Computed values

Task: estimate the harmonic transition-state theory on rev-vdW-DF2 result for the reaction AlH(Me-amd)* → AlH* + Me-amd* on Al/Cu-terminated η2-CuAl(001) (axes b < c < a) (Me-amd: N,N'-dimethylacetamidinate) (remark: this method missed its lab check on barriers).
Answer: log10 of the rate constant of the forward reaction in s⁻¹ at 200 °C 5.0, log10 of the rate constant of the forward reaction in s⁻¹ at 300 °C 6.5, log10 of the rate constant of the forward reaction in s⁻¹ at 400 °C 7.6 and log10 of the reverse reaction rate per site in s⁻¹ at unit coverages and 300 °C 6.6

Task: estimate the r²SCAN result for an extra Y atom in OSG (SiCOH) with a methyl group on every Si (cell average, taking the minimum-energy configuration from each cell) (remark: not checked against measurements; the glass is a bond-switching model).
Answer: charge-state transition level (+2/+1) referenced to the VBM 1.09 eV and charge-state transition level (+1/0) referenced to the VBM 4.62 eV

Q: What does DD-PBE0 on HSE06 geometries give for B on C's site next to vanadium (V, which isn't a vacancy) on Si's site in 4H-SiC (P63mc) (4H polytype, charge -1, spin 1/2, on the quasi-cubic site of C and the quasi-cubic site of Si, about Cs symmetry, nucleus: Si with 4 C at 1.85 to 1.89 Å, 3.1 Å from the atom with the most spin, mean of 2 alike) (remark: a mean over unlike nuclei or directions; sensitive to the k-mesh)?
A: The Voronoi atomic spin population ρ is 0.009 electrons.

Task: estimate the CCSD(T) with measured sublimation enthalpies result for the reaction Ni(dmap)2(g) + 2 SiH4(g) → Ni(s) + 2 SiH3OCH(CH2N(CH3)2)(CH3)(g) + H2(g) (dmap: 1-dimethylamino-2-propoxide).
Answer: ΔH_rxn(298 K) -1.64 eV

Task: estimate the PBEsol on r2SCAN geometries result for a Mg dopant on a Si site (Mg_{Si}) in hexagonal palladium silicide (Pd₂Si) (P6̄2m) (most favorable crystallographically distinct site) (remark: not checked against measurements).
Answer: Mg impurity formation energy, referenced to bulk Mg and bulk Si 0.59 eV

Q: What does LAK on r2SCAN geometries give for an In atom (bonded to 6 O; to 5 O without the defect; 2.75 Å from the defect) at interstitial H (charge -1; as a hydroxyl; nearest metals Ga at 2.6 Å, Ga at 2.7 Å, In at 2.7 Å, In at 2.8 Å and In at 3.2 Å) in amorphous oxide with a metal composition of In:Ga:Zn = 3:1:1 (remark: such values missed their lab check, which had only other elements; a learned potential made the glass; metals trap two of the electrons, and in HSE06 such forms are almost never as stable as charge +1)?
A: The ¹¹⁵In nuclear quadrupole coupling constant (C_Q) is -144 MHz.

Q: What does rev-vdW-DF2 give for an ordered monolayer of the phosphonic acid C12H11O3P (R-PO(OH)2 → RPO3H* + ½ H2, R = biphenyl-4-yl) on bare Rh(111) (4.6 molecules per nm², 2 per cell) (remark: this kind of calculation missed its lab check; such changes were mostly too negative)?
A: The ΔΦ is -2.17 eV.

Q: What does r²SCAN give for grain-boundary diffusion of Al along the (101̄1)[12̄10] symmetric tilt boundary of hcp Ru (remark: this method missed its lab check)?
A: The activation energy for diffusion along [12̄10] (including any defect formation energy) is 3.86 eV, the activation energy for diffusion along [101̄2̄] (including any defect formation energy) is 4.49 eV, the activation energy in the easiest direction minus the bulk value is -0.89 eV and the minimum Q_gb plus segregation energy, relative to lattice diffusion is -1.40 eV.

Q: What does r²SCAN give for a Te dopant on an O site (Te_{O}) in bixbyite indium oxide (Ia3̄) (M_tot = 0 μ_B at q = +2, M_tot = 1 μ_B at q = +1) (remark: one charge is never the lowest (negative U); the host also self-traps holes; such energies were too low in their lab check)?
A: The vertical emission energy for radiative hole capture at charge state +1 is 0.45 eV.

Q: What does r2SCAN+rVV10 on r2SCAN geometries give for amorphous SiOₓ (x = 1.5) containing one interstitial Ir atom (charge state +3, E_F at midgap, averaged over the lowest-energy site of each cell) (remark: not checked against measurements; the glass is a bond-switching model)?
A: The E_sol vs. bulk Ir is 6.80 eV and the solution energy with a gas-phase Ir atom as reference is -0.77 eV.

Task: estimate the r²SCAN result for H in an interstitial position (Hᵢ) in cuprite (cuprous oxide) (charge 0, D2d symmetry, local vibrational mode: the 2nd highest of 2 found about its light atoms, 2-fold degenerate) (remark: its lab check passed, but had no case like this; may lie within the host's longitudinal optical band).
Answer: harmonic vibrational frequency 679 cm^-1 and harmonic frequency from the reduced set of displacements used to compare functionals 681 cm^-1

Task: estimate the GGA-PBEsol result for Au in an interstitial position (Auᵢ) in rutile tin dioxide (P4₂/mnm) (ground-state configuration along the migration path) (remark: not checked against measurements).
Answer: charge-state +1 relaxation volume, Fermi level pinned to the valence band edge 17.4 Å3 and relaxation volume for q = +1, E_F at the CBM 26.0 Å3

Task: estimate the HSE06-D3(BJ)//r2SCAN+rVV10 result for the reaction O-SiH2(NHtBu)* + OH → O-SiH(NHtBu)(OH)* + H (ligand's substitution by a radical; following O-H* + SiH2(NHtBu)2 → O-SiH2(NHtBu)* + tBuNH2; the grafted Si is bonded to one O of the surface) on α-cristobalite SiO₂(101) with single silanols (one OH per surface Si) at 4.9 per nm² (periodic surface cell, 1.63 nm²) (remark: not checked against measurements; other bonds change too).
Answer: reaction energy with both reactants and products at infinite separation -0.06 eV

Task: estimate the HSE06 ΔSCF on r2SCAN geometries result for an In atom (neighbours O at 2.14, 2.14, 2.15, 2.18 and 2.22 Å; nearest metal Ga at 3.03 Å; 2.02 Å from the defect) at an O vacancy (charge +2; the missing O was bonded to 3 In; nearest metals In at 2.0 Å, In at 2.3 Å, In at 2.4 Å, Ga at 3.1 Å and Ga at 3.4 Å) in amorphous oxide with a metal composition of In:Ga:Zn = 3:2:1 (remark: not checked against measurements; a learned potential made the glass; without the cell's charged background, about 0.2 eV higher per unit of positive charge).
Answer: In 3d BE shift vs. mean In BE of the defect-free film 0.83 eV

Task: estimate the PBEsol + defect scattering theory result for one extra Mo atom in monoclinic Al₈Mo₃ (C2/m) (on the Al sublattice, displacing the host Al, monoclinic cell with β = 101°) (remark: not checked against measurements; only the initial slope, as a whole at.% may add far less; may not be converged with the cell's size; less reliable, as a host atom has left its site).
Answer: orientationally averaged specific residual resistivity (dilute limit) 10900 μΩ cm per at.%

Task: estimate the r²SCAN result for a Zn atom (bonded to 4 O; 3.12 Å from the defect) at an O vacancy holding one H (charge -1; as H on metal; the missing O was bonded to 2 Ga and 2 Zn; nearest metals Ga at 1.1 Å, Ga at 1.7 Å, Zn at 2.3 Å, Zn at 2.4 Å and Zn at 3.5 Å) in amorphous Ga-Zn oxide (Ga:Zn = 1:1) (remark: such values missed their lab check; a learned potential made the glass; metals trap two of the electrons).
Answer: C_Q(⁶⁷Zn) 13.3 MHz and asymmetry parameter η of the electric field gradient tensor 0.68

Q: What does rev-vdW-DF2 give for the band of the bend of NH bonded to two Si (the higher in wavenumber of 2 such; 2 modes per cell) at the reacting site before the step O-H* + HfCl4 → O-HfCl3* + HCl on OH/NH-terminated β-Si₃N₄(0001) (6.0 OH nm⁻², 6.0 NH nm⁻²) (supercell cross-section 1.5 nm²) (remark: not checked against measurements)?
A: The I_IR per cell (E ⊥ surface) is 30 km/mol.

Task: estimate the r²SCAN result for a Zn atom (bonded to 5 O; to 4 O without the defect; 2.65 Å from the defect) at interstitial H (charge -1; as a hydroxyl; nearest metals Zn at 2.6 Å, Zn at 2.7 Å, In at 2.7 Å, Ga at 3.0 Å and Zn at 3.2 Å) in amorphous oxide with a metal composition of In:Ga:Zn = 2:1:2 (remark: such values missed their lab check; a learned potential made the glass; it may ionize in a larger cell; metals trap two of the electrons, and in HSE06 such forms are almost never as stable as charge +1; includes a lasting rearrangement of the glass).
Answer: C_Q(⁶⁷Zn) -19.9 MHz and asymmetry parameter η of the electric field gradient tensor 0.65

Q: What does RPBE//rev-vdW-DF2 give for CH₃C(O)CHCCH₂* → CH₃C(O)CHCCH* + H* on the Sc/Si-terminated ScSi(010) surface (lattice constants c < a < b)?
A: The barrier height from the adsorbed reactant to the transition state is 1.14 eV and the transition-state level on the energy profile, with the gas-phase reactant as zero is -1.40 eV.

Task: estimate the result of a mean-field microkinetic model on rev-vdW-DF2 (worse than guessing on published processes) for thermal ALD of Mo2N on Mo/N-terminated β-Mo2N(001) from MoF6, then NH3 (doses: 10 Pa for 2 s then 100 Pa for 10 s, with 5 s purges) (remark: this model missed its lab check; the model lacks some of a nitride's states, so a lack of growth may be false; saturation is unsure, as dense layers rebuild the surface; no growth of Mo2N, with solid MoF3 favoured; that may be false, as this functional puts deposition too far uphill).
Answer: net Mo deposition per ALD cycle at 200 °C 0.00 atoms/nm² and net N deposition per ALD cycle at 200 °C 0.00 atoms/nm²

Q: What does DD-PBE0 on HSE06 geometries give for the Zn-Ni pair (Zn_{Si}–Niᵢ) in c-silicon (charge 0, spin 1, about C3v symmetry, nucleus: Si with 4 Si at 2.34 to 2.37 Å and 1 Ni at 2.59 Å, 2.59 Å from the atom with the most spin, mean of 3 alike) (remark: the ground state is unsure)?
A: The Voronoi atomic spin population ρ is 0.004 electrons.

Task: estimate the TASK result for a regular Ge-Si bond near the interface of SiO2 on Ge(001) (0.2 Å into the amorphous SiO2 from interface 2, at a site bonded to 2 Ge + 1 O + 1 Si) (remark: one site in one model; one charge is only metastable; includes a wider rearrangement of the stack; the defect moves or rebonds away from this site; a lower state of another sort isn't counted; not converged with the cell's size; the same calculation in HSE06 missed its lab check).
Answer: thermodynamic transition level ε(+2/0) relative to the Ge valence band maximum -0.70 eV

Q: What does B3LYP-D4/C-PCM give for the fifth transition state in the aqueous cleavage of the Si-N bond of Si(NH2)3-N(CH3)SiH3 (a cluster model of SiCN) by water (3 further explicit waters, in pure water, associative path; at this point: Si-N breaks)?
A: The d(Si–N) for the bond to the leaving group is 2.582 Å and the magnitude of the imaginary vibrational frequency is 95 cm^-1.

Task: estimate the optB88-vdW//rev-vdW-DF2 result for the reaction Mo((CH3)3CN)2(N(CH3)2)2* + O* → Mo(CH3C(CH2)(CH3)N)((CH3)3CN)(N(CH3)2)2* + OH* on Mo(321) precovered with 7.8 O per nm² (cell cross-section 1.67 nm^2) (remark: the same calculation in rev-vdW-DF2 missed its lab check on clean surfaces' barriers; the layer rearranges into a higher form than its reference, and a lower one may exist; it may split as it lands).
Answer: E_act vs. separately adsorbed reactants 1.50 eV